compound & space group & functional & average electron effective mass [m_e] \\
\hline
Mg4HgSeTe4 & Imm2 & optPBE-vdW & 0.17 \\